Simulation summary

HSE06 gives TlCa(NO2)3 (Cm) a computed smallest valence-to-conduction band separation at the same k-point of 4.34 eV, a calculated density of 3.51 g cm⁻³ and an energy relative to competing phases of 155 meV atom⁻¹.
r2SCAN+U predicts that CoAuF6 (I4/m) has a computed smallest valence-to-conduction band separation at the same k-point of 1.67 eV.
r2SCAN+rVV10 predicts that Cu2IO6 (C2) has a computed smallest valence-to-conduction band separation at the same k-point of 0.60 eV.
r²SCAN gives Fe2Se3 (C2/m) a computed smallest valence-to-conduction band separation at the same k-point of 0.81 eV.
HSEsol predicts that RbPt2S2 (P-6m2) has a computed smallest valence-to-conduction band separation at the same k-point of 2.14 eV, a computed band gap including spin-orbit coupling of 2.01 eV, a calculated density of 7.17 g cm⁻³ and an energy relative to competing phases of 98 meV atom⁻¹.
PBE predicts that BiVO4 (P4/nbm) has a computed smallest valence-to-conduction band separation at the same k-point of 1.55 eV.
HSE06 gives Ca3Mn2Bi2Te2 (R-3m) a computed smallest valence-to-conduction band separation at the same k-point of 1.62 eV.
HSEsol gives CsAlTeS (C2) a computed smallest valence-to-conduction band separation at the same k-point of 3.53 eV, a calculated density of 3.65 g cm⁻³ and an energy relative to competing phases of 24 meV atom⁻¹.